Calculated properties

| compound | space group | functional | electronic density of states at the Fermi level N(EF) [per eV per atom] |
|---|---|---|---|
| Cr3FeAs4 | P2/m | r2SCAN | 0.28 |
| FrPtP | P21/c | r2SCAN+rVV10 | 0.18 |
| Y3Cu3Si | C2/m | r2SCAN | 0.65 |
| Mg17PdAl11 | Cm | r2SCAN | 0.34 |